SbO2At (Cmcm), +2% biaxial strain in the (001) plane, other dimensions held | r2SCAN+D3(BJ) | average distance from each atom to its closest neighbor 2.317 Å | smallest first-neighbour distance of antimony 1.976 Å | maximum first-shell bond length around antimony 2.109 Å
Sc2InAlN4 (R-3m), uniaxial [0001] strain of +2%, laterally clamped | PBEsol | average distance from each atom to its closest neighbor 2.201 Å | smallest first-neighbour distance of aluminum 2.146 Å | maximum first-shell bond length around aluminum 2.146 Å
ScTiN (P-6m2), with the lattice vectors of ScZrN | r2SCAN | average distance from each atom to its closest neighbor 2.362 Å | mean distance between the Ti site and its first-shell neighbors 2.973 Å
Mg2Hf4CN (P-3m1), with the lattice vectors of Mg2Ti4CN | r2SCAN | average distance from each atom to its closest neighbor 2.377 Å | ⟨dNN⟩ (Hf site, 3-fold coordination) 2.174 Å
FeC2 (Pnnm), on the lattice of FeN2 | PBEsol | average distance from each atom to its closest neighbor 1.515 Å | mean distance between the C site and its first-shell neighbors 1.344 Å
Sc4PAsBi2 (P2/m), shear strain of +1.8% between the [010] and [001] directions | r2SCAN | average distance from each atom to its closest neighbor 2.770 Å | smallest first-neighbour distance of phosphorus 2.699 Å | maximum first-shell bond length around phosphorus 2.717 Å
Si5CGe4 (R3m), -3% uniaxial strain along [0001], other dimensions held | r2SCAN | average distance from each atom to its closest neighbor 2.227 Å | smallest first-neighbour distance of germanium 2.322 Å | maximum first-shell bond length around germanium 2.342 Å
Hg2Ge2P3Sb (C2), with the lattice vectors of Hg2Ge2P3As | PBEsol | average distance from each atom to its closest neighbor 2.385 Å | ⟨dNN⟩ (Sb site, 4-fold coordination) 2.636 Å
Ga3AlAs3N (Pmm2), with the lattice vectors of Ga3AlP3N | r2SCAN | average distance from each atom to its closest neighbor 2.154 Å | ⟨dNN⟩ (As site, 4-fold coordination) 2.358 Å
Sc3Pd2Au (P4/mmm), on the lattice of Sc3Pd2Cu | r2SCAN | average distance from each atom to its closest neighbor 2.828 Å | ⟨dNN⟩ (Au site, 8-fold coordination) 2.875 Å
NaLuRuH6 (F-43m), shear strain of +4.5% between the [110] and [001] directions | r2SCAN | average distance from each atom to its closest neighbor 1.848 Å | smallest first-neighbour distance of ruthenium 1.691 Å | maximum first-shell bond length around ruthenium 1.693 Å
YGa3N4 (I-42m), with the lattice vectors of InGa3N4 | r2SCAN | average distance from each atom to its closest neighbor 1.969 Å | ⟨dNN⟩ (Y site, 4-fold coordination) 2.191 Å
In4AlP5 (R3m), on the lattice of In4AlAs5 | r2SCAN | average distance from each atom to its closest neighbor 2.578 Å | ⟨dNN⟩ (P site, 4-fold coordination) 2.609 Å
HfTiVN3 (P3m1), (0001) in-plane biaxial strain of +1.6%, no out-of-plane cell relaxation | r2SCAN | average distance from each atom to its closest neighbor 2.156 Å | smallest first-neighbour distance of hafnium 2.197 Å | maximum first-shell bond length around hafnium 2.230 Å
W2RuNi (I4/mmm), with the lattice vectors of W2RuPt | r2SCAN | average distance from each atom to its closest neighbor 2.759 Å | ⟨dNN⟩ (Ni site, 12-fold coordination) 2.764 Å
W2NbCN2 (Imm2), with the lattice vectors of Ta2NbCN2 | r2SCAN | average distance from each atom to its closest neighbor 2.066 Å | mean distance between the W site and its first-shell neighbors 2.126 Å
In3Ga2AlP6 (P-4m2), on the lattice of In3Ga2AlAs6 | r2SCAN | average distance from each atom to its closest neighbor 2.516 Å | ⟨dNN⟩ (P site, 4-fold coordination) 2.551 Å
MgLa2SnO6 (R-3), +2.4% uniaxial strain along [0001], other dimensions held | r2SCAN | average distance from each atom to its closest neighbor 2.129 Å | smallest first-neighbour distance of lanthanum 2.381 Å | maximum first-shell bond length around lanthanum 2.381 Å
AuGeSb (P3m1), with the lattice vectors of AuGeAs | PBEsol | average distance from each atom to its closest neighbor 2.589 Å | ⟨dNN⟩ (Sb site, 6-fold coordination) 2.727 Å
AlSiTe (R-3m), shear strain of +3% between the [1-100] and [0001] directions | r2SCAN+rVV10 | average distance from each atom to its closest neighbor 2.496 Å | smallest first-neighbour distance of tellurium 2.642 Å | maximum first-shell bond length around tellurium 2.648 Å
baddeleyite-type TiO2 (P21/c), +4.5% shear strain between [100] and [010] | r2SCAN | average distance from each atom to its closest neighbor 1.904 Å | smallest first-neighbour distance of oxygen 1.843 Å | maximum first-shell bond length around oxygen 2.269 Å
Mo2Si (I4/mcm), shear strain of +5.4% between the [100] and [001] directions | r2SCAN | average distance from each atom to its closest neighbor 2.489 Å | smallest first-neighbour distance of molybdenum 2.503 Å | maximum first-shell bond length around molybdenum 3.179 Å
NbVW (P-3m1), +1.8% shear strain between [0001] and [1-100] | r2SCAN | average distance from each atom to its closest neighbor 2.683 Å | smallest first-neighbour distance of niobium 2.664 Å | maximum first-shell bond length around niobium 3.203 Å
ordered VW0.5Mo0.5 (Fm-3m), with the lattice vectors of Ta2WMo | r2SCAN | average distance from each atom to its closest neighbor 2.790 Å | ⟨dNN⟩ (V site, 8-fold coordination) 2.790 Å